Calculated properties

Calculations on YZn2 [P-62m] with r2SCAN yield a density of states N(E) averaged over approximately EF ± 0.2 eV of 0.753 states/eV per atom.
Calculations on SrMgPd2Zn2 [P-3m1] with LDA (remark: doubtful: it includes the strain energy of another functional's geometry) yield a formation enthalpy of -0.5 eV per atom.
With r2SCAN+D3(BJ), we obtain for tetragonal SrCaHf2N4 [P4mm, No. 99] ((001)-plane biaxial strain: +0.8%) a wavenumber of the lowest-lying optical phonon at the Brillouin zone centre (negative if imaginary) of -66.52 1/cm, an ε∞ (isotropic average) of 6.026, a direction-averaged n(0) of 2.455 and an extraordinary minus ordinary refractive index of 0.039.
Calculations on LaPbO [P4/nmm] with r2SCAN yield a computed electronic band gap of 0.0 eV.
Calculations on monoclinic Al3PAsSb [Cm, No. 8] with PBEsol yield an incompressibility of 69 GPa.
Calculations on tetragonal VMn2 [I4/mmm, No. 139] with HISS yield an elastic tensor component C13 of 110.6 GPa, an elastic tensor component C33 of 551.6 GPa, an elastic tensor component C44 of 157.1 GPa, a Hill-averaged Poisson ratio of 0.220, a longitudinal wave speed cL in a polycrystal of 7.920 km/s and a speed of sound (shear waves, polycrystal) of 4.747 km/s.
Calculations on cubic ZrOsIrAl [F-43m, No. 216] with B3LYP yield a computed electronic band gap of 1.3 eV.
With SevenNet-l3i5 (machine-learned potential), we obtain for orthorhombic RuSi [Pnma, No. 62] a wavenumber of the lowest-lying optical phonon at the Brillouin zone centre (negative if imaginary) of 98.90 1/cm.